Calculated properties

1.6 µm of AlGaAs2, doped to 1e15 cm⁻³ / golden-rule ionisation rates on PBE orbitals with energies matched to HSE06 / electron impact ionization threshold: 3.28 eV
1.6-µm-thick Al₂Ga₂As₃P layer doped at 1 × 10¹⁵ cm⁻³ / golden-rule ionisation rates on PBE orbitals with energies matched to HSE06 / electron impact ionization threshold: 3.31 eV
0.5-µm-thick In₄AsP₃ layer doped at 1 × 10¹⁵ cm⁻³ / golden-rule ionisation rates on PBE orbitals with energies matched to HSE06 / electron impact ionization threshold: 3.53 eV
0.66 µm of Al3InP4, doped to 1e15 cm⁻³ / golden-rule ionisation rates on PBE orbitals with energies matched to HSE06 / electron impact ionization threshold: 3.80 eV